Simulation summary

- perovskite CaTiO3 with 1 Ba for Ca and 1 Zr for Ti in 8 formula units, one quasi-random cell, stress-free, space group P1, pseudocubic axes a ≤ b ≤ c: PBEsol on r²SCAN+rVV10 geometries (remark: not checked against measurements) mean Born effective charge Z*_aa of Ca 2.52 e, average Born effective charge of Ca along the b axis 2.53 e, average dynamical effective charge of calcium in the c direction 2.53 e, mean Born effective charge Z*_aa of Ba 2.64 e, average Born effective charge of Ba along the b axis 2.85 e, average dynamical effective charge of barium in the c direction 2.67 e